Calculated properties

SnPd2Li (Fm-3m), neutral antisite tin on the lithium sublattice, 32-atom host supercell, chemical potentials taken from the elemental phases by DFT-r2SCAN → E_form 1.50 eV
Sn2GeSiO8 (P2), neutral Sn-on-Ge antisite, 48-atom cell, from the pure elements by PET-OMat-S (machine-learned potential) → E_form 0.53 eV